Simulation summary

* Na₂S (111) on top of MnTiO₃ (0001): r2SCAN+rVV10 with HSE06 band edges ΔE_v (Na₂S relative to MnTiO₃) -0.424 eV, ΔE_c (Na₂S relative to MnTiO₃) -0.194 eV
* rhombohedral Ga₂O₃ (011̄2) on top of ZnPtF₆ (011̄2): r2SCAN+rVV10 with HSE06 band edges ΔE_v (Ga₂O₃ relative to ZnPtF₆) -0.282 eV, ΔE_c (Ga₂O₃ relative to ZnPtF₆) 0.0852 eV
* Ar (100) on top of orthorhombic CsPbBr₃ (010): r2SCAN+rVV10 with HSE06 band edges ΔE_v (Ar relative to CsPbBr₃) -5.08 eV, ΔE_c (Ar relative to CsPbBr₃) 3.66 eV
* InN (101̄0) on top of PbZrO₃ (011), coincidence cell 3: r2SCAN+rVV10 with HSE06 band edges ΔE_v (InN relative to PbZrO₃) 0.425 eV, ΔE_c (InN relative to PbZrO₃) -2.42 eV
* GaSb (100) on top of SnO (001): r2SCAN+rVV10 with HSE06 band edges ΔE_v (GaSb relative to SnO) 0.528 eV, ΔE_c (GaSb relative to SnO) 0.900 eV
* P63/mmc BN(0001) on Pmna PdP2O6(210): r2SCAN+rVV10 with HSE06 band edges ΔE_v (BN relative to PdP₂O₆) 1.43 eV, ΔE_c (BN relative to PdP₂O₆) 3.00 eV
* Sr₂TiO₄ (001) on top of BaO₂ (001): r2SCAN+rVV10 with HSE06 band edges ΔE_v (Sr₂TiO₄ relative to BaO₂) -0.00551 eV, ΔE_c (Sr₂TiO₄ relative to BaO₂) -0.328 eV
* CaI₂ (0001) on top of MgB₄ (100): r2SCAN+rVV10 with HSE06 band edges ΔE_v (CaI₂ relative to MgB₄) -4.11 eV, ΔE_c (CaI₂ relative to MgB₄) -0.507 eV
* MoO₃ (100) on top of Bi₂SiO₅ (100): r2SCAN+rVV10 with HSE06 band edges ΔE_v (MoO₃ relative to Bi₂SiO₅) -1.75 eV, ΔE_c (MoO₃ relative to Bi₂SiO₅) -2.28 eV
* Ar (111) on top of CaTe (100): r2SCAN+rVV10 with HSE06 band edges ΔE_v (Ar relative to CaTe) -6.33 eV, ΔE_c (Ar relative to CaTe) 2.06 eV
* GeSe (100) on top of GeS (100): r2SCAN+rVV10 with HSE06 band edges ΔE_v (GeSe relative to GeS) 0.266 eV, ΔE_c (GeSe relative to GeS) -0.0913 eV
* Sc₂O₃ (100) on top of BaS₃ (001): r2SCAN+rVV10 with HSE06 band edges ΔE_v (Sc₂O₃ relative to BaS₃) -1.71 eV, ΔE_c (Sc₂O₃ relative to BaS₃) 1.52 eV
* SrTiO₃ (110) on top of CdTe (110): r2SCAN+rVV10 with HSE06 band edges ΔE_v (SrTiO₃ relative to CdTe) -2.30 eV, ΔE_c (SrTiO₃ relative to CdTe) -0.259 eV
* SnF₄ (001) on top of PbZrO₃ (100), coincidence cell 2: r2SCAN+rVV10 with HSE06 band edges ΔE_v (SnF₄ relative to PbZrO₃) -5.13 eV, ΔE_c (SnF₄ relative to PbZrO₃) -3.12 eV
* Fm-3m PbS(100) on Fm-3m SrS(100): r2SCAN+rVV10 with HSE06 band edges ΔE_v (PbS relative to SrS) 1.74 eV, ΔE_c (PbS relative to SrS) -1.23 eV
* SrS (100) on top of TiO₂ (100) (P4₂/mnm): r2SCAN+rVV10 with HSE06 band edges ΔE_v (SrS relative to TiO₂) 2.70 eV, ΔE_c (SrS relative to TiO₂) 2.75 eV
* LaYO₃ (100) on top of KErS₂ (101̄4): r2SCAN+rVV10 with HSE06 band edges (remark: 4f levels left out) ΔE_v (LaYO₃ relative to KErS₂) -1.26 eV, ΔE_c (LaYO₃ relative to KErS₂) 1.90 eV
* BeO (0001)A on top of NdGaO₃ (110): r2SCAN+rVV10 with HSE06 band edges (remark: 4f levels left out) ΔE_v (BeO relative to NdGaO₃) -3.56 eV, ΔE_c (BeO relative to NdGaO₃) 0.364 eV
* AlAsO₄ (0001) on top of GaPO₄ (0001), coincidence cell 2: r2SCAN+rVV10 with HSE06 band edges ΔE_v (AlAsO₄ relative to GaPO₄) -0.330 eV, ΔE_c (AlAsO₄ relative to GaPO₄) -0.813 eV
* P63/mmc GaS(0001) on P63/mmc MoS2(0001): r2SCAN+rVV10 with HSE06 band edges ΔE_v (GaS relative to MoS₂) -0.430 eV, ΔE_c (GaS relative to MoS₂) 0.401 eV
* LaOF (101) on top of InSe (0001) (P6₃/mmc): r2SCAN+rVV10 with HSE06 band edges ΔE_v (LaOF relative to InSe) -0.943 eV, ΔE_c (LaOF relative to InSe) 4.33 eV
* SrF₂ (110) on top of BAs (110): r2SCAN+rVV10 with HSE06 band edges ΔE_v (SrF₂ relative to BAs) -3.48 eV, ΔE_c (SrF₂ relative to BAs) 3.84 eV
* NaI (100) on top of BaS (100): r2SCAN+rVV10 with HSE06 band edges ΔE_v (NaI relative to BaS) 0.111 eV, ΔE_c (NaI relative to BaS) 1.51 eV
* R-3m CdCl2(0001) on I4/m Ga2Te5(121), fit 2: r2SCAN+rVV10 with HSE06 band edges ΔE_v (CdCl₂ relative to Ga₂Te₅) -3.11 eV, ΔE_c (CdCl₂ relative to Ga₂Te₅) 0.256 eV